HSE06 predicts that oxygen vacancy near the interface of germanium (110) with GeO2 (0.3 Å from interface 1 in a-GeO2, coordinated by 2 Ge) (remark: one site in one model; one charge is only metastable; the carrier is trapped on other atoms nearby; this method missed its lab check) has an E_t − E_v (0/-1), Ge of 2.51 eV, a distance of the (0/-1) trap level below E_C of Ge of -1.85 eV, an E_t − E_v (0/-1), a-GeO2 of 5.72 eV and an E_CBM(a-GeO2) − ε(0/-1) of -0.53 eV.
HISS gives B substituting for the Ge atom at a dangling-bond site (three Ge back bonds) near the HfO2/Ge(001) interface (0.6 Å deep in Ge, interface 2, bottom Ge(001)/HfO2 interface) (remark: one site in one model; one charge is only metastable; the same calculation in HSE06 missed its lab check) an E_t − E_v (-1/-2), Ge of 1.59 eV.
TASK predicts that a Ge vacancy near the interface of SiO2 on Ge(001) (4.9 Å into the Ge from interface 1, at a site bonded to 4 Ge) (remark: one site in one model; not converged with the cell's size; the same calculation in HSE06 missed its lab check) has an E_t − E_v (-1/-2), Ge of 0.30 eV and an E_t − E_v (-2/-3), Ge of 0.68 eV.